DFT results

* LiAg (space group P3m1), uniaxial strain ∥ [112̄0]: +3%: PET-OMat-S (machine-learned potential) energy difference ΔE with respect to the unstrained lattice 1.257 meV per atom, axial stress under uniaxial loading (tensile positive) 0.793 GPa
* wurtzite indium(III) phosphide (space group P6₃mc), under biaxial strain of -1% in the (0001) plane: PET-OMAD-S+D3(BJ) (machine-learned potential) energy difference ΔE with respect to the unstrained lattice 2.156 meV per atom, mean biaxial stress (tension positive) -1.436 GPa
* hafnium zirconate (HfZrO₄) (space group Pmmn), under biaxial strain of -1.5% in the (001) plane: PET-OMAD-S (machine-learned potential) energy difference ΔE with respect to the unstrained lattice 8.759 meV per atom, mean biaxial stress (tension positive) -8.753 GPa
* CdZnS₂ (space group P3m1), uniaxial strain ∥ [0001]: -1.2%: LDA energy difference ΔE with respect to the unstrained lattice 0.899 meV per atom, axial stress under uniaxial loading (tensile positive) -1.138 GPa
* Cd₂SSe (space group Pm), uniaxial strain ∥ [100]: -1.5%: Stillinger-Weber (force field) energy difference ΔE with respect to the unstrained lattice 1.697 meV per atom, axial stress under uniaxial loading (tensile positive) -1.389 GPa
* GaAlNAs (space group P3m1), +2% biaxial strain in the (0001) plane, other dimensions held: SevenNet-0 (machine-learned potential) energy difference ΔE with respect to the unstrained lattice 6.964 meV per atom, mean biaxial stress (tension positive) 3.155 GPa
* hexagonal zinc(II) selenide, under biaxial strain of -0.75% in the (0001) plane: Stillinger-Weber (force field) energy difference ΔE with respect to the unstrained lattice 0.877 meV per atom, mean biaxial stress (tension positive) -0.823 GPa
* InCu7O4 (space group C2/m), -1% biaxial strain in the (100) plane: MACE-MPA-0 (machine-learned potential) energy difference ΔE with respect to the unstrained lattice 0.373 meV per atom, mean biaxial stress (tension positive) -0.377 GPa